First-principles data

With HSE06 on r2SCAN geometries, we obtain for an H atom (neighbours Zn at 1.68 Å (which has 2 O), In at 1.90 Å (4 O); nearest O at 2.78 and 2.80 Å) at an O vacancy holding one H (charge 0; as H on metal; the missing O was bonded to 1 In and 2 Zn; nearest metals Zn at 1.9 Å, In at 2.4 Å, Zn at 2.9 Å, Ga at 3.1 Å and Ga at 3.4 Å) in amorphous InGaZnO4 of low density (5.24 g/cm³) (remark: a learned potential made the glass; the structure isn't a minimum in HSE06; this form is never the stable one in HSE06) a net s spin on the atom (in its PAW sphere) of 0.010 electrons. With HSE06 on r2SCAN geometries, we obtain for an H atom (neighbours Ga at 1.60 Å (which has 3 O), Ga at 1.97 Å (4 O); nearest O at 2.30 and 2.52 Å) at an O vacancy holding one H (charge 0; as H on metal; the missing O was bonded to 3 Ga; nearest metals Ga at 1.8 Å, Ga at 1.9 Å, Ga at 2.3 Å, Zn at 3.1 Å and Zn at 3.2 Å) in amorphous Ga-Zn oxide (Ga:Zn = 1:1) (remark: a learned potential made the glass; this form is never the stable one in HSE06) a net s spin on the atom (in its PAW sphere) of 0.001 electrons.